DFT results

MoO(EtCp) adsorbed on Mo(110)
functional: optB88-vdW//rev-vdW-DF2
remark: the same calculation in rev-vdW-DF2 missed its lab check
E_form using solid Mo and CH4, H2O and H2 gases as references: 3.74 eV

cyclo-CH2CH2CH2CH2CH adsorbed on the Al/Co-terminated CoAl(110) surface
functional: optB88-vdW//rev-vdW-DF2
remark: the same calculation in rev-vdW-DF2 missed its lab check
E_form using CH4 gas and H2 gas as references: 3.71 eV

N_O in a-Ga2O3, at an O site originally bonded to Ga at 1.86 Å, Ga at 1.86 Å, Ga at 1.91 Å, Fermi level at the conduction band minimum, against ½N2 and ½O2
functional: HSE06 (relaxed in HSE06)
remark: a learned potential made the glass; not checked against measurements, and a related check on crystals missed; one site in one model
formation energy of the defect in the 0 charge state: 4.97 eV
formation energy of the defect in the -1 charge state: 3.12 eV

interstitial O2 molecule in amorphous In-Ga-Zn oxide (In:Ga:Zn = 4:1:1), at a site beside a void where it rests at charge 0 as a triplet O2 molecule, with O bonded to no metal, and O bonded to In at 2.48 Å, Fermi level at the conduction band minimum, against O2 gas
functional: DFT-r2SCAN
remark: a learned potential made the glass; not checked against measurements, and a related check on crystals missed; without dispersion; one site in one model
formation energy of the defect in the 0 charge state: 0.98 eV

V_O filled by two H in amorphous In-Ga-Zn-O, In:Ga:Zn = 1:3:6, mean over sites, Fermi level at the conduction band minimum, against ½O2 and ½H2
functional: HISS
remark: a learned potential made the glass; not checked against measurements
formation energy of the defect in the +2 charge state: 4.12 eV
formation energy of the defect in the 0 charge state: 3.84 eV

CNH2 adsorbed on Al/Ir-terminated IrAl(110)
functional: rev-vdW-DF2
remark: this method missed its lab check
ΔE_form with CH4, NH3 and H2 gases as the energy reference: 0.99 eV

CCN adsorbed on the Al/Sc-terminated Al3Sc(111) surface
functional: rev-vdW-DF2
remark: this method missed its lab check
ΔE_form with CH4, NH3 and H2 gases as the energy reference: 3.26 eV

NiCp adsorbed on Ni(111)
functional: optB88-vdW//rev-vdW-DF2
remark: the same calculation in rev-vdW-DF2 missed its lab check
formation energy, ΔE_form, using solid Ni, CH4 gas and H2 gas as references: 5.14 eV